Computed values

According to SevenNet-l3i5 (machine-learned potential), Pb3SnS4 (C2/m) ((001)-plane biaxial strain: +1.5%, cell clamped out of plane) has an energy relative to the unstrained cell of 4.578 meV/atom and a mean in-plane stress, positive in tension of 1.776 GPa. According to r2SCAN0, Ca3Nb2O8 (C2/m) has a volume of 14 Å³/atom. At the SevenNet-l3i5 (machine-learned potential) level, CoBiS (Pmn21) (+2.25% biaxial strain in the (010) plane) shows a volume of 19 Å³/atom. At the DFT-r2SCAN level, ordered Cd0.8Hg0.2S0.4Se0.6 (R3m) shows a hole mass (harmonic mean over directions) of 0.203 m_e. According to DFT-HSE06, ordered ZrS0.75Se0.25Te (P3m1) (in the Sn4S3SeTe4 lattice) has a computed smallest direct gap of 0.767 eV. According to evGW@r2SCAN, AlB2N3 (Imm2) has a computed smallest direct gap of 5.271 eV. At the DFT-PBEsol level, BaLaAuTe3 (P2_1/m) shows a mean distance from the La site to its 6 nearest neighbours of 3.183 Å. At the HSE06+D3(BJ) level, Sb4Se3 (Pnma) shows a volume of 29 Å³/atom. According to optB88-vdW, InPd (P6_3/mmc) has a density of states within about 0.2 eV of the Fermi level of 0.352 states/eV per atom and a mean Fermi velocity of 9.166 10⁵ m/s. According to DFT (LDA), La4O (Pm-3m) (-2.4% equibiaxial strain in (110)) (remark: without LO-TO splitting) has a top optical phonon of 332 cm-1. According to rVV10, La4AsPBr4 (C2/m) has an energy of formation of -2.0 eV/atom. According to GFN1-xTB (tight binding), 3R-molybdenum disulfide (uniaxially strained by -2% along [1-100]) (remark: doubtful: it relaxed to a cell whose proportions differ from the given one's by over 8%) has a computed smallest direct gap of 1.451 eV. According to r2SCAN+D3(BJ)-ATM, ordered In0.25Al0.75P0.25As0.75 (Pmm2) (uniaxial ε_[010] = -3%, ε_⊥ = 0) has a static permittivity of 11. At the DFT-HSE06 level, LuScV2O8 (I-4m2) (remark: without LO-TO splitting) shows a top optical phonon of 964 cm-1. At the BEEF-vdW level, BiInO2S (P4mm) (remark: without LO-TO splitting) shows a top optical phonon of 491 cm-1. At the DFT-HSE06 level, Sr2F2ClBr (P4mm) shows a computed smallest direct gap of 6.903 eV. According to DFT-PBEsol, CuHg2BSe2S2 (Pmn2_1) has an elastic Debye temperature of 235.9 K. According to DFT-HSE06, Li2CdSnBr6 (R3) (-0.75% equibiaxial strain in (10-10)) (remark: without LO-TO splitting) has a top optical phonon of 223 cm-1. According to optB88-vdW, Ca2GeSe4 (Ama2) (remark: doubtful: it includes the strain energy of another functional's geometry) has an energy of formation of -1.3 eV/atom. At the MACE-MPA-0 (machine-learned potential) level, WRuIr2 (I4/mmm) shows a bulk modulus of 380 GPa. According to vdW-DF3-opt1, Y4Au3Li (P4/mmm) has a volume of 23 Å³/atom. According to DFT (LDA), SrO2 (strontium peroxide) (P4_2/mnm) has an energy relative to the C2/c structure of 84.56 meV/atom. According to DFT-PBEsol, FeTl3 (P4_2/mnm) (remark: without LO-TO splitting) has a top optical phonon of 222 cm-1. In experiments on La2O3 (P-3m1), the refractive index is 2.03 (at 589 nm). At the HSE06+BSE level, hexagonal La2O3 (P-3m1) (remark: doubtful) shows a binding energy of the lowest direct exciton of 0.487 eV and a refractive index at 589 nm with excitons of 2.208.